With GGA-PBEsol, we obtain for a neutral V_N center in C2 N1 O1 Zr4 in R-3m, #166 (32-atom cell) a density of states N(E) averaged over approximately EF ± 0.4 eV of 0.288 states/eV per atom.
With HSE, we obtain for Cl3 I2 In5 in C2/m, #12 a minimum atomic pair distance r_min of 3.011 angstrom.
Calculations on a vanadium substitutional on ruthenium in marcasite-type RuN2 (1 in 8) with AM05 yield a density of states N(E) averaged over approximately EF ± 0.4 eV of 0.549 states/eV per atom, a spin polarization near the Fermi level of 9.45 %, a total spin magnetic moment of the cell of 0.463 μ_B and a largest local magnetic moment (spin contribution) of 0.559 μ_B.
Calculations on a B_C center in C2 Ca1 Co1 Fe1 in I-4m2, #119 (10% B) with GGA-PBEsol yield a density of states N(E) averaged over approximately EF ± 0.4 eV of 0.411 states/eV per atom.
With vdW-DF, we obtain for CoNi2RuCu3 in Imm2 a density of states N(E) averaged over approximately EF ± 0.4 eV of 1.131 states/eV per atom, a spin polarization near the Fermi level of -38.01 % and a largest local magnetic moment (spin contribution) of 1.637 μ_B.
Calculations on Ir5 Mg1 W4 in P4/mmm, #123 with HSE yield a density of states N(E) averaged over approximately EF ± 0.2 eV of 0.363 states/eV per atom.
With GGA-PBEsol, we obtain for Pb3SnS2Se2 in P4/mmm a ΔEf of -0.51 eV per atom.
Calculations on F substituting for O (next to 1 Hf and 2 Ti) in HfTi2GeO8 in Immm (1 in 32) with r²SCAN yield a lattice parameter along the a axis of 6.040 angstrom, a cell length b of 6.468 angstrom, a cell length c of 6.589 angstrom, an average of the 3 shortest interatomic distances from the doping site of 2.141 angstrom and a per-atom volume change ΔV/V0 of 0.510 %.